Calculated properties

Task: estimate the PBEsol result for diffusion of the interstitial H along the (114)[1-10] symmetric tilt grain boundary in C11b WSi2 (remark: not checked against measurements).
Answer: Em along [11̄0] 0.77 eV, Em along [221̄] 1.13 eV, excess migration barrier over bulk for the easiest direction 0.39 eV and migration barrier in the easiest direction minus the bulk's, plus the segregation energy -0.65 eV

Task: estimate the CCSD(T)//ωB97X-D3(BJ) result for the gas-phase dissociative electron attachment e⁻ + LaCl2(SMe) → LaCl2 + SMe⁻ (remark: not checked against measurements).
Answer: 0 K thermochemical threshold energy 1.93 eV

Q: What does r2SCAN+rVV10 give for Cl₂ on Ru(0001) with every fcc hollow filled by H (intact molecule, surface coverage 0.99 nm^-2) (remark: not checked against measurements; at best metastable, as a reacted form is lower in r2SCAN+rVV10)?
A: The adsorption energy, defined as E(adsorbate/surface) − E(surface) − E(free adsorbate) is -0.31 eV.

Q: What does rev-vdW-DF2 give for solid C12H32GeN4 (SMILES CC(C)[NH][Ge]([NH]C(C)C)([NH]C(C)C)[NH]C(C)C) (molecular crystal, space group C2, 1 formula unit per primitive cell, hypothetical packing copied from the Si analogue)?
A: The mean distance between bonded germanium and nitrogen atoms is 1.849 angstrom, the shortest non-bonded N...H distance between molecules is 2.32 angstrom, the closest approach of hydrogen atoms in different molecules is 2.23 angstrom and the shortest non-bonded Ge...H distance between molecules is 3.33 angstrom.

Q: What does r2SCAN give for P on Al's site in α-Al2O3 in R-3c (charge -2) (remark: such values missed their lab check)?
A: The initial-state contribution to the O 1s XPS binding-energy shift from the pristine crystal, averaged over 3 atoms 1.9 Å from the defect centre is -0.62 eV, the oxygen 1s initial-state chemical shift in binding energy, referenced to the perfect lattice and averaged over the 3 atoms in the lower-valued of 2 distinct sets lying 2.8 Å from the centre of the defect is -1.86 eV, the average initial-state O 1s core-level shift (CLS, binding-energy scale) from pristine bulk for 3 atoms in the shell 2.8 Å from the defect center, higher in value of the shell's 2 environments is -0.49 eV, the initial-state contribution to the O 1s XPS binding-energy shift from the pristine crystal, averaged over 3 atoms 4.6 Å from the defect centre is -0.98 eV and the initial-state O 1s BE shift vs. pristine bulk (one atom, 4.7 Å from defect center) is -0.98 eV.

Q: What does r2SCAN give for an H atom (of a hydroxyl; nearest O at 0.969 and 2.25 Å; its O has In at 2.16 Å (which has 6 O), In at 2.25 Å (6 O), Zn at 2.26 Å (5 O), Zn at 2.45 Å (5 O)) at interstitial H (charge +1; as a hydroxyl; nearest metals In at 2.5 Å, Zn at 2.5 Å, Zn at 2.7 Å, Zn at 2.7 Å and In at 2.7 Å) in a-InGaZnO₄ cooled at a rate of 270 × 10¹² K/s (remark: such values missed their lab check, which had only other elements; a learned potential made the glass)?
A: The ²H quadrupole coupling constant C_Q is 0.288 MHz and the ηQ is 0.03.

Q: What does r2SCAN give for W at the coincidence interface of Ru(0001) with O-terminated α-quartz SiO2(0001) (one solute atom per 0.82 nm², matched at 13:4 surface cells, rotated by 13.9°, SiO2 strained by -0.9% and -0.9%) (remark: not checked against measurements; an idealized interface, with no sites tried inside the SiO2)?
A: The minimum segregation energy over all sites, relative to a substitutional site in bulk Ru (negative if bound) is -1.25 eV.

Q: What does HSE06 on r2SCAN geometries give for a Zn atom (bonded to 4 O; 2.60 Å from the defect) at an O vacancy holding two H (charge +2; as one H on metal and a hydroxyl; the missing O was bonded to 3 Ga; nearest metals Ga at 1.8 Å, Ga at 1.9 Å, Ga at 2.2 Å, Ga at 3.4 Å and Ga at 3.7 Å) in amorphous Ga-Zn oxide (Ga:Zn = 5:1) (remark: such values missed their lab check; a learned potential made the glass)?
A: The QCC C_Q for Zn-67 is -26.2 MHz.

Q: What does r2SCAN give for TiN in Fm3̄m, cubic (relaxed [111] tensile loading at a fixed hydrostatic pressure of −2 GPa, stress and strain measured from equilibrium at that pressure)?
A: The volume strain εV in tension at ε = 1% is 0.5 %, the volume strain εV in tension at ε = 2.5% is 1.3 %, the volume strain εV in tension at ε = 5% is 2.7 %, the volume strain εV in tension at ε = 7.5% is 4.2 %, the volume strain εV in tension at ε = 10% is 5.8 % and the volume strain εV in tension at ε = 12.5% is 7.4 %.

Q: What does LAK on r2SCAN geometries give for a Ga atom (neighbours O at 1.84, 1.85, 1.89 and 1.95 Å; nearest metal Zn at 3.09 Å; 2.03 Å from the defect) at an O vacancy (charge +1; the missing O was bonded to 3 Ga; nearest metals Ga at 1.8 Å, Ga at 2.0 Å, Ga at 2.2 Å, Ga at 3.1 Å and Zn at 3.1 Å) in amorphous 1:4:1 indium-gallium-zinc oxide (remark: not checked against measurements; a learned potential made the glass; it may ionize in a larger cell; the isotropic part lacks core polarization; this form is never the stable one in HSE06)?
A: The isotropic hyperfine parameter for ⁶⁹Ga is 131 MHz, the ⁶⁹Ga hyperfine tensor principal component with the smallest absolute value is 126 MHz, the ⁶⁹Ga hyperfine principal value (intermediate in magnitude) is 127 MHz and the ⁶⁹Ga hyperfine principal value (largest in magnitude) is 140 MHz.

Q: What does DD-r2SCAN give for the Si(Al)–B(Al) center in wurtzite AlN in P6₃mc, hexagonal (lowest-energy structure taken separately for each charge) (remark: not checked against measurements)?
A: The lowest principal value of the force dipole tensor at defect charge q = +1, Fermi level at the top of the valence band (positive when it dilates the crystal) is -21.5 eV, the intermediate principal double-force moment of the defect (elastic dipole, positive = expansive), charge +1, Fermi level at the top of the valence band is -14.9 eV and the largest principal elastic dipole component, q = +1, Fermi level referenced to and set at the VBM (positive sign for lattice dilation) is -7.1 eV.

Q: What does HSE06 give for C on Si's site next to interstitial H in β-Si3N4 in P63/m (in its lowest form at each charge) (remark: not checked against measurements)?
A: The defect relaxation volume in charge state +1 at EF = E_VBM is -3.0 Å^3, the trace of the relaxation volume tensor for q = +1, EF at the CBM is -0.8 Å^3, the biaxial strain coefficient of the formation energy ((001) plane, tensile strain positive) in charge state +1, Fermi energy at the valence-band maximum is -77 meV/%, the strain sensitivity of the defect formation energy under [100] uniaxial tensile stress, signed minimum over orientations (q = +1, Fermi level at VBM) is -75 meV/% and the maximum strain derivative of the defect formation energy over orientations, uniaxial tension along [100], charge state +1, Fermi level at the VBM is 78 meV/%.

Q: What does collision-limit rate theory on ωB97M-V//ωB97X-D3(BJ) give for the gas-phase ligand exchange ZnCl2 + SiH3N(CH3)2 → Zn(N(CH3)2)Cl + SiH3Cl (remark: not checked against measurements; no saddle was found, and the real rate may be far lower)?
A: The log₁₀ of an upper limit to the reaction efficiency per collision at 100 °C in the high-pressure limit is -10.1, the log₁₀ of an upper limit to the reaction efficiency per collision at 200 °C in the high-pressure limit is -7.9, the log₁₀ of an upper limit to the reaction efficiency per collision at 300 °C in the high-pressure limit is -6.5 and the log₁₀ of an upper limit to the reaction efficiency per collision at 400 °C in the high-pressure limit is -5.5.

Q: What does r2SCAN+rVV10 on r2SCAN geometries give for cleavage through a sheet of In on Cu sites in the (111) plane of Cu in Fm-3m (4.52 In per nm² or 1 per 4 primitive cells of the plane, neutral cell, cut between atomic planes 2.06 Å apart) (remark: not checked against measurements)?
A: The change in the work of rigid separation from the pure host value, per indium atom is -0.91 eV, the rigid-block cohesive strength estimated at the separation of maximum traction in r2SCAN is 19.7 GPa and the estimated change in peak cohesive stress (σ_max − σ_max,pure)/σ_max,pure at the r2SCAN peak-traction opening is -17.9 %.

Q: What does r2SCAN give for Mo-doped SnO₂ (P42/mnm, 6.25% of Sn sites substituted, 1.7×10²¹ cm⁻³) (periodic array of neutral dopants, at the undoped r2SCAN lattice, site symmetry mmm) (remark: not checked against measurements)?
A: The interatomic distance from Mo averaged over its first nearest neighbors (1NN) is 2.035 angstrom, the min. NN distance of Mo is 2.008 angstrom, the max. Mo NN distance is 2.048 angstrom, the off-centre displacement of molybdenum is 0.00 angstrom, the magnetic moment per impurity atom is 1.98 μB and the average bond length of the replaced host atom before doping is 2.064 angstrom.

Task: estimate the r2SCAN result for 90° Shockley partials in InP in F4̄3m, cubic (Burgers vector 1/6⟨112⟩, line along ⟨110⟩, glide plane (111), core structure: glide set, with the double-period reconstruction, dipole array with cores 20 Å apart) (remark: not checked against measurements).
Answer: shortest In–P bond at the P dislocation core 2.49 angstrom, maximum In–P bond length at the P core 2.71 angstrom and P-P bond length at the P core 2.24 angstrom